Formula & Case & Method & Remark & Site-averaged energy over all O sites above the lowest-energy form found, q = +1 [eV] & Standard deviation of the O-site energies, all sites, +1 charge state [eV] \\
\hline
H interstitial in amorphous In-Ga-Sn-O (In:Ga:Sn = 4:1:1) & sample #5, 155 atoms & r2SCAN & a learned potential made the glass; not checked against measurements & 0.96 & 0.43 \\
interstitial H in amorphous In-Ga-Mg oxide (In:Ga:Mg = 1:1:1) & 154-atom sample no. 6 & r2SCAN & a learned potential made the glass; not checked against measurements & 0.92 & 0.40 \\